Calculated properties

[r²SCAN ΔSCF on r²SCAN+rVV10 geometries] Cu(111) (clean surface), Cl atom (bonded to Mo, and to 2 Cu of the surface; one of 2 alike) of intact adsorbed MoCl5, θ = 1.14 nm⁻² (remark: not checked against measurements): initial-state component of the Cl 2p3/2 binding energy shift with respect to Cl bound to H in gaseous HCl, vacuum-referenced by adding the adsorbate-free surface's work function = 0.21 eV
[LAK on r²SCAN geometries] amorphous InGaZnO4 of low density (4.75 g/cm³), In atom (bonded to 6 O at 2.12 to 2.45 Å), defect-free, quenched sample 8 (remark: such values missed their lab check, which had only other elements; a learned potential made the glass): C_Q(¹¹⁵In) = -97 MHz
[ωB97M-V//ωB97X-D3(BJ)] gaseous Ni(OH)2, name: dihydroxonickel (remark: not checked against measurements): vertical IE = 10.58 eV, adiabatic ionization energy = 10.25 eV, electron affinity (vertical) = 1.36 eV, adiabatic electron affinity (AEA) = 1.62 eV, vertical detachment energy of the anion = 1.82 eV
[RPBE on r²SCAN geometries] tantalum nitride (P-6m2, #187), aluminum diffusion by exchange with a vacancy, on the N sublattice, in a pair with one N vacancy (remark: the same calculation in r2SCAN missed its lab check; may not be converged with the cell's size; an upper bound): diffusion activation energy at constant vacancy concentration = 2.92 eV